According to PBEsol, HfZrN2 (No. 123) (on the lattice of ZrTiN2) has a stiffness matrix element C13 of 138.2 GPa, a stiffness matrix element C33 of 897.5 GPa, a stiffness matrix element C44 of 131.8 GPa, a Poisson's ratio (Hill) of 0.275, a longitudinal wave velocity of the polycrystalline aggregate of 7.549 km s⁻¹ and a polycrystalline transverse sound velocity of 4.204 km s⁻¹.
At the SevenNet-l3i5 (machine-learned potential) level, SnPbO3 (No. 38) shows a heat of formation of -1.37 eV per atom.
According to SCAN, SnZnNiCo (No. 99) (-2.4% biaxial strain in the (001) plane) has a N(E) within ~0.2 eV of EF of 0.430 states/eV per atom, a spin polarization ratio near the Fermi energy of -15.47 % and a highest spin moment of any atom of 1.272 μ_B.
At the PBEsol level, In4GaP3As2 (R3m) shows a heat of formation of -0.20 eV per atom.